Computed values

[r2SCAN+rVV10] CuF3 (R-3): volume = 11.8 Å³/atom
[r²SCAN] TiGaSn (I4/mmm): formation energy = -0.28 eV/atom
[PBEsol] Zr6MnRu3Al2O2 (R-3m) (remark: the magnetic order is undecided): net magnetic moment = 0.08 μB/atom
[PBEsol] (101) LaTiN2 surface (P4/nmm): work function = 2.50 eV
[r2SCAN+rVV10] Zn2BeTe3 (P31): density = 5.52 g/cm³, energy above competing phases = 8 meV/atom, cohesive energy = 2.95 eV/atom
[r²SCAN] CrGe4 (P-3m1): volume = 20.9 Å³/atom
[r2SCAN+U] Ni7O8 (P-3m1): net magnetic moment = 0.00 μB/atom
[r2SCAN+rVV10] CuAlN2 (I-42d): formation energy = -0.22 eV/atom